Simulation summary

Task: estimate the PET-OMat-S (machine-learned potential) result for PdCo3GeSi3 (R3).
Answer: bulk modulus B 181 GPa

Task: estimate the PBE result for ordered Cd0.5Zn0.5S (P-4m2).
Answer: volume per atom 22.9 Å3/atom

Task: estimate the HSE03 result for Na3As (P63/mmc).
Answer: theoretical smallest direct gap 0.595 eV

Task: estimate the PBEsol result for CuGaSeTe (Cm).
Answer: DOS near EF (about ±0.4 eV) 0.440 states/eV per atom

Task: estimate the PBE+D4 result for InAl2N3 (Cm) (-2.4% biaxial strain in the (010) plane).
Answer: theoretical energy band gap 2.05 eV

Measurements on YTaO4 (M fergusonite (monoclinic)) find a highest zone-centre phonon of 825 cm⁻¹ (Raman-active modes only, Raman spectroscopy).
Task: estimate the SevenNet-l3i5 (machine-learned potential) result for YTaO4 (P-4m2) (remark: without LO-TO splitting).
Answer: top zone-centre optical mode 653 cm-1

Q: What does PBE give for D022-TiGa3 (I4/mmm) (-3% uniaxial strain along [110], other dimensions held)?
A: The average distance from each atom to its closest neighbor is 2.608 Å, the d_min(Ti–first shell) is 2.608 Å and the largest Ti–ligand distance in the first coordination shell is 2.892 Å.

Q: What does PBE give for delta-WN (P-6m2) (-1.6% biaxial strain in the (0001) plane)?
A: The DOS near EF (about ±0.2 eV) is 0.517 states/eV per atom, the average Fermi velocity is 7.185 10⁵ m/s, the total energy per atom referenced to zero strain is 12.08 meV atom⁻¹ and the mean in-plane stress (negative in compression) is -11.65 GPa.

Task: estimate the LDA result for Nb (Im-3m).
Answer: DOS near EF (about ±0.2 eV) 1.451 states/eV per atom and average Fermi velocity 5.832 10⁵ m/s

Task: estimate the PBE result for Mg7Tb13Co4 (R3m).
Answer: unit-cell edge length a 9.541 Å and c-axis length 23.24 Å

Task: estimate the PBE+U result for NaAg2VF6 (P21/c).
Answer: maximum local spin moment 1.900 μ_B

Task: estimate the PBE+D3(BJ) result for HfPtSe2Te2 (P2/m).
Answer: lowest zone-center optical phonon frequency (negative if imaginary) -80.33 cm-1

Q: What does PBEsol give for SnSi5 (P21/m) (+1% biaxial strain in the (001) plane)?
A: The theoretical smallest direct gap is 0.228 eV.

Task: estimate the PBE result for a 2D slab of Ge.
Answer: average distance from each atom to its closest neighbor 2.371 Å, thickness between the outermost atoms 0.000 Å, unit-cell edge length a 4.107 Å and mean distance d_avg of the 3 nearest atoms from the Ge site 2.371 Å

Q: What does PET-MAD-S 1.6+D3(BJ) (machine-learned potential) give for ordered NaI0.75Cl0.25 (Pm-3m)?
A: The bulk modulus B is 21 GPa.

Task: estimate the MACE-MPA-0 (machine-learned potential) result for a sheet of HfSe3 (remark: without LO-TO splitting).
Answer: top zone-centre optical mode 208 cm-1